Computed values

In2AlGaAs3Sb in Pm by LDA → density 5.319 g/cm³, mean distance to the nearest neighbour 2.523 Å, lattice constant a 7.292 Å, lattice constant b 4.186 Å, lattice constant c 7.301 Å, β of the conventional cell 109.5 °
(0001) alpha-Ga2O3 surface, 6.7 Å film by HSE06@PBE → ionization potential 8.5 eV
Li2AgSn in F-43m, Au substituting for Ag, 1 in 8 by r²SCAN → lattice constant a 6.527 Å, mean distance from the doped site to its 8 nearest neighbours 2.812 Å, change in volume per atom -0.319 %
NiAs-type CrSe by GGA-PBE (remark: not the ground state) → net magnetic moment 1.9 μB per atom